Simulation summary

At the r2SCAN ΔSCF on r2SCAN+rVV10 geometries level, a W atom (in F5W; bonded to 5 F, and to As of the surface) of the adsorbed product of the step WF6 → WF5* + F* on bare InAs(110) (coverage 0.64 per nm²) (remark: not checked against measurements; the product may have lower forms; less sure for a transition metal in a compound) shows an initial-state term of ΔEB(W 4f7/2) relative to W attached to 6 F in WF6 gas of -1.66 eV.